the reaction AlHCl* → AlH* + Cl* on Al-terminated Ni2Al3(10-11) by r²SCAN+rVV10//rev-vdW-DF2 (remark: this method puts whole depositions too far uphill) -> ΔE$_r$ (each adsorbed species calculated separately) -0.34 eV